Calculated properties

Compound	Space group	Case	Theory	Result
Mg2Sn2Se3Te	Amm2	-	DFT (LDA)	density of states within about 0.2 eV of the Fermi level 0.048 states/eV per atom
Zr2CdN	Cmcm	at the lattice parameters of Zr2ZnN	DFT-PBEsol	density of states within about 0.2 eV of the Fermi level 0.486 states/eV per atom; shear modulus (Hill average) 94.16 GPa; Young's modulus (Hill average) 245.2 GPa; Poisson's ratio (Hill average) 0.302; longitudinal speed of sound in a polycrystal 6.277 km/s; transverse speed of sound in a polycrystal 3.342 km/s